First-principles data

HfOF<sub>2</sub> in the amorphous phase, reaction Hf* + 4 F* + 3 Al(CH3)3(g) → Hf vacancy + HfF(CH3)3(g) + 3 AlF(CH3)2(g) at a top Hf atom (originally bonded to 6 F), surface area of 1.39 nm² per cell by ωB97M-V//r2SCAN+rVV10 (remark: r2SCAN+rVV10 missed its lab check on which materials etch; one site of one small amorphous model) → overall reaction energy per atom removed 3.74 eV
gaseous Ni(CO)2(NMe3), name: dicarbonyl(trimethylamine)nickel by ωB97M-V//ωB97X-D3(BJ) (remark: more diffuse functions might bind the anion more; the ion is at best metastable) → C 2p character of the excess-electron orbital in the relaxed anion 58 %, O 2p character of the excess-electron orbital in the relaxed anion 19 %, proportion of the added electron's orbital lying outside the occupied shells of the free atoms at the optimized anion geometry 18 %, r<sub>rms</sub> of the extra electron's orbital in the relaxed anion 2.5 Å
otherwise clean Si (001)-2×1 surface with +3.0% in-plane lattice strain, reaction SiH2Cl* → SiH2* + Cl* (decomposition of an adsorbed fragment; the group's Cl moves to a surface Si atom that is three or more bonds from its site, and its Si atom bonds to a surface Si atom that is two bonds from its site) at the two atoms of one dimer (Si-SiH2Cl and Si-Cl), A = 2.51 nm² per surface cell by RPBE//r2SCAN+rVV10 (remark: r2SCAN+rVV10 missed its lab check on barriers; a bare dimer is flat rather than buckled in some state; on this stretched face a flat dimer may be lower; the path was followed in a higher electronic state) → ΔE‡ (from an intermediate) 0.93 eV, overall energy barrier (largest rise from any state to a later one) 0.96 eV
Hf5Sn3 in P63/mcm, r2SCAN structure by r2SCAN meta-GGA → G/A (ballistic) across (0001) 0.353 ×10¹⁵ S/m², G/A (ballistic) across (10-10) 0.224 ×10¹⁵ S/m², G/A (ballistic) across (11-20) 0.222 ×10¹⁵ S/m², G/A (ballistic) across (10-11) 0.318 ×10¹⁵ S/m²
free-standing 2H-MoSe<sub>2</sub> monolayer with H at the Se site by HSE06 hybrid DFT (remark: a lower bound, as the guest's own compounds aren't counted; not checked against measurements) → neutral defect formation energy (Mo-rich, H from H<sub>2</sub> gas) 1.21 eV, neutral defect formation energy (Se-rich, H from H<sub>2</sub> gas) 2.37 eV
*CH<sub>3</sub> decomposition to *CH<sub>2</sub> + *H over Ir(111) already covered by 7.8 CH<sub>3</sub>/nm², in-plane cell area 1.03 nm² by RPBE//rev-vdW-DF2 → reaction barrier measured from the adsorbed reactant 0.38 eV, E<sub>TS</sub>(covered) − E<sub>TS</sub>(clean), both relative to the gas phase 1.46 eV
isolated system of one neutral oxygen atom and one neutral arsenic atom, lowest electronic state found, unrestricted calculation by scalar-relativistic r2SCAN → expectation value of S² at a separation of 1 Å 0.76, expectation value of S² at a separation of 1.1 Å 0.75, expectation value of S² at a separation of 1.2 Å 0.75, expectation value of S² at a separation of 1.3 Å 0.75, expectation value of S² at a separation of 1.4 Å 0.76
aqueous H<sub>3</sub>PO<sub>4</sub> etch reaction that breaks the Ga-O bond of [Ga(OH)<sub>3</sub>-OSi(OH)<sub>3</sub>]⁻ (Ga-silicate model cluster), extra explicit waters: 3, etchant: 1 M, path: new group binds to the metal first by ωB97M-V/C-PCM//B3LYP-D4 (remark: this method missed its lab check; the change with temperature is unreliable; the metal has fewer neighbors than in many solids, so may react far more easily than its film; the metal may hold too few waters; ωB97M-V's barriers on metals are below measured ones; forms with a further bridge, which can be much lower, were left out) → log10 of the pseudo-first-order Eyring rate constant per bond in s⁻¹ at 80 °C and 1 mol/L etchant 5.5, log10 of the pseudo-first-order Eyring rate constant per bond in s⁻¹ at 160 °C and 1 mol/L etchant 6.8
reaction RhCl(CO)<sub>2</sub>* + Si* → Rh(CO)<sub>2</sub>* + SiCl* on Rh(111) precovered with 9.9 Si per nm², in-plane cell area 1.01 nm² by rev-vdW-DF2 (remark: this method missed its lab check on clean surfaces' barriers; a pose with a barely broken bond is lower; an adsorbed state may be short-lived; it may split as it lands; the surface itself rearranges; the path may rise further; only an estimate, as no saddle converged) → E<sub>TS</sub> − E<sub>IS</sub>, with the reactants adsorbed separately as the initial state 0.01 eV
reaction Ti(N(CH3)2)2(NH2)(Cp)* → Ti(N(CH3)2)2(Cp)* + NH2* on N/Ti-terminated TiN(100) by rev-vdW-DF2 → Ti-N bond length in the transition state (breaking bond) 3.13 Å, TS imaginary mode frequency with a frozen slab (absolute value) 96 cm⁻¹, q<sub>ads</sub>(TS), net Bader charge -0.65 e, ZPE correction to the forward barrier 0.03 eV
O-doped wurtzite Al<sub>0.83</sub>Sc<sub>0.17</sub>N with O on 6.25% of anion sites and charge-compensating vacancies on 2.08% of cation sites, fully relaxed Al<sub>39</sub>Sc<sub>8</sub>N<sub>45</sub>O<sub>3</sub> supercell, one special quasi-random structure by HSE06 hybrid DFT → longitudinal wave velocity along the c axis at constant electric displacement 9.67 km s⁻¹
hexagonal GaP in No. 186, (0001) I3 (T2) stacking fault by PBEsol on r2SCAN geometries → potential energy offset for electrons across the fault, cation-face side minus anion-face side 0.009 eV